First-principles data

Calculations on the (100) surface of rutile GeO2 [P42/mnm] (6.6 Å film) with MACE-MPA-0 (machine-learned potential) yield a surface energy per unit area of 0.90 J/m².
With PBE, we obtain for the (111) surface of NiAg3 [Pm-3m] (9.0 Å film) (remark: doubtful: it includes the strain energy of another functional's geometry) a surface energy per unit area of 0.89 J/m².
With r2SCAN, we obtain for CuPt-ordered In<sub>0.5</sub>Ga<sub>0.5</sub>As (11-20) (t<sub>film</sub> = 4.2 Å) (remark: doubtful: it includes the strain energy of another functional's geometry) a surface energy per unit area of 0.48 J/m².
Calculations on quaternary Heusler CoFeRuSi (110) (t<sub>film</sub> = 8.0 Å) with LDA yield a surface energy per unit area of 2.48 J/m².
With r2SCAN, we obtain for the (010) surface of HfPtSi2 [Pmn21] (5.7 Å film) (remark: doubtful: it includes the strain energy of another functional's geometry) a surface energy per unit area of 1.48 J/m².
Calculations on the (11-20) surface of HfTaN2 [P-6m2] (7.6 Å film) with vdW-DF2 (remark: doubtful: it includes the strain energy of another functional's geometry) yield a surface energy per unit area of 2.05 J/m².
With MACE-MPA-0 (machine-learned potential), we obtain for the (110) surface of AlSb [F-43m] (13.1 Å film) a surface energy per unit area of 0.53 J/m².
Calculations on ordered ZnS<sub>0.75</sub>Se<sub>0.25</sub> (11-20) [No. 156] (t<sub>film</sub> = 9.6 Å) with PBEsol yield a surface energy per unit area of 0.43 J/m².
Calculations on MoTiN (110) [No. 109] (t<sub>film</sub> = 5.9 Å) with PET-MAD-S 1.6 (machine-learned potential) yield a surface energy per unit area of 3.16 J/m².
With PET-MAD-S 1.6 (machine-learned potential), we obtain for GaCaLiAs<sub>2</sub> (11-20) [No. 156] (t<sub>film</sub> = 4.2 Å) a surface energy per unit area of 0.60 J/m².
Calculations on antifluorite dimagnesium plumbide (111) (t<sub>film</sub> = 12.0 Å) with r2SCAN (remark: doubtful: it includes the strain energy of another functional's geometry) yield a surface energy per unit area of 0.47 J/m².
With EAM (force field), we obtain for AlCuNi (11-20) [No. 156] (t<sub>film</sub> = 5.3 Å) a surface energy per unit area of 1.51 J/m².